First-principles data

[r2SCAN] PaPd2Sn (Fm-3m): maximum magnetic moment on an individual atom = 0.60 μB, saturation magnetization = 0.11 T, modulus of the electron spin polarization P(E_F) = 12 %, energy change from FM to the most stable non-FM ordering = 16 meV per magnetic atom